1. LiO6RuSr2 [I4/m, tetragonal]: r²SCAN c13 80.59 GPa, c33 125.1 GPa, c44 35.29 GPa, largest local spin magnetic moment μ_spin 0.615 μB, Voigt-Reuss-Hill Poisson ratio ν_VRH 0.331, speed of sound (longitudinal, polycrystalline) 5.343 km/s
2. 2H-NbS2 [P63/mmc], +2% uniaxial strain along [11-20]: optB88-vdW electronic DOS in a window of about ±0.2 eV centered on the Fermi energy 0.960 states/eV per atom, E_strained − E_unstrained 3.436 meV per atom, uniaxial stress (tension positive) 2.779 GPa
3. Pb2CdSnTe4 [R3m]: PET-MAD-S 1.6 (machine-learned potential) formation enthalpy -0.43 eV/atom
4. Cd4MnRh2 [P4/mmm, tetragonal], on the lattice of MnRh2Ga4: HSE06 net magnetization 0.00 μB/atom
5. AlBaInPo4 [P422, tetragonal]: PBEsol median optical transition energy 2.953 eV, energy per atom referenced to the I222 atomic arrangement 1.843 meV per atom
6. Co3Cu4Pt [P2/m, monoclinic]: EAM (force field) lowest zone-centre optic mode frequency (negative when imaginary) 82.80 1/cm
7. GeIr3 [Pm-3m, cubic]: HISS V/N 14.0 Å3/atom
8. Al4GeSb2Se [I-42m]: LDA formation enthalpy -0.22 eV/atom
9. AlHf2Zn [Amm2, orthorhombic]: HSE06 (remark: doubtful: it includes the strain energy of another functional's geometry) structural energy difference relative to the Pmmm form -75.61 meV per atom
10. Pb6SSeTe4 [Cm, monoclinic]: r2SCAN+rVV10 (remark: doubtful) hole conductivity effective mass (directional harmonic mean) 0.145 m_0
11. Mg2Au2AsSb [P3m1]: HSE06 (remark: doubtful: it includes the strain energy of another functional's geometry) formation enthalpy -0.37 eV/atom
12. Pb2MgSi2O7 [P-421m]: PBEsol static relative permittivity 17.4